cubic BP, interstitial nitrogen atom (N(i)), q = -1
functional: PBEsol
remark: from a small supercell, whose images affect the defect strongly; rough, as an atom is too loosely held to be harmonic
N–B stretching force constant for the nearest B atom: 30.9 eV/Å²
N–P stretching force constant for the nearest P atom: 35.2 eV/Å²
N–P stretching force constant for the 2nd nearest P atom: 0.9 eV/Å²
N–B stretching force constant for the 2nd nearest B atom: 2.6 eV/Å²